B3LYP-D4/C-PCM with no outer waters gives the monocation [Fe(C<sub>8</sub>H<sub>4</sub>O<sub>4</sub>)(H<sub>2</sub>O)<sub>4</sub>]⁺ in water solution (octahedral, sextet, ligand bound by 2 carboxyl O; ligand, in any protonation state: phthalate) a minimum Fe–O_carboxyl bond distance of 1.904 Å, a d<sub>max</sub>(Fe–O_carboxyl) of 1.912 Å, a shortest Fe–O(water) distance of 2.090 Å and a greatest iron–oxygen bond length to an aqua ligand of 2.118 Å.